Calculated properties

| Crystal | Case | Method | Remark | Shortest nonbonded distance from adsorbate H to surface Hf [Å] | Largest change in C-H bond length on adsorption [Å] | Largest change in C-C bond length on adsorption [Å] |
|---|---|---|---|---|---|---|
| C₂H₆ on aminated m-HfO₂(001) (3.8 bridging NH₂ and 3.8 bridging OH per nm²) | coverage 0.95 per nm², intact | r2SCAN+rVV10 | the surface is metastable, as it has a lower form | 3.05 | 0.004 | 0.000 |